Calculated properties

TiTaAl2 in Pmmm, neutral Al-on-Ta antisite defect, 32 atoms per supercell by DFT-PBE => electronic density of states near the Fermi level (within about 0.4 eV) 0.598 states/eV per atom
Ti2GeO6 in C2 by rigid-ion Morse (force field) => bulk modulus B0 55 GPa
antimony orthophosphate in P2_1/m, 2D sheet, N = 2 layers by r2SCAN+D3(BJ) => VBM depth below vacuum 6.69 eV
vanadium oxymonochloride in Pmmn, 2D sheet, 1 monolayer by DFT (LDA) (remark: doubtful: it includes the strain energy of another functional's geometry) => formation enthalpy -2.01 eV atom⁻¹
Hf2Ti2C3N in R-3m by DFT-PBEsol => formation enthalpy -1.19 eV atom⁻¹
Mg5Se2Te3 in C2/m, (100) surface, thickness t = 18.3 Å by DFT-PBE => surface energy γ 0.31 J m-2
yttrium tetraboride in P4/mbm, Se substitutional on B (site 2 of 3), on 1 of 32 sublattice sites by DFT (LDA) => substitution energy E_sub 7.17 eV
Nb2AsP in Imm2 by PET-OMat-S (machine-learned potential) (remark: without LO-TO splitting) => top zone-centre optical mode 358 cm⁻¹
Ta2O2F3 in C2/c, Sb substituting for Ta, 1 in 8 by DFT-PBE => substitution energy E_sub 2.29 eV
Pd3Li3Al2 in Pmm2, Ag substitutional on Pd (site 1 of 2), on 1 of 12 sublattice sites by optB86b-vdW (remark: doubtful: it includes the strain energy of another functional's geometry) => substitution energy E_sub 0.78 eV
Cr3CoS4Br4, 2D sheet by DFT-PBEsol => CBM depth below vacuum 5.73 eV
Sr3ZrTiRuO9 in P3m1 by DFT-PBEsol => mass per unit volume 5.721 g/cm³, ⟨dNN⟩ 2.118 Å, length of lattice vector a 5.610 Å, c-axis length 6.891 Å, mean bond length at the Ti site for 6-fold coordination 1.946 Å, mean bond length at the Zr site for 6-fold coordination 2.052 Å
FeF2 in P42/mnm, (001) surface, 5.6 Å film by DFT-PBE (remark: not the ground state) => CBM depth below vacuum 4.37 eV
gamma-indium(II) selenide in R3m, 2D sheet, N = 2 layers by PBE+D3(BJ) => VBM depth below vacuum 5.63 eV
InGa2AsSb2 in P3m1, (11-20) surface, thickness t = 8.6 Å by PBE+D3(BJ) (remark: doubtful: it includes the strain energy of another functional's geometry) => surface energy γ 0.64 J m-2
vanadium aluminium carbide MAX phase in P6_3/mmc, Mo substitutional on vanadium, on 1 of 16 sublattice sites by RPBE => electronic density of states near the Fermi level (within about 0.4 eV) 0.550 states/eV per atom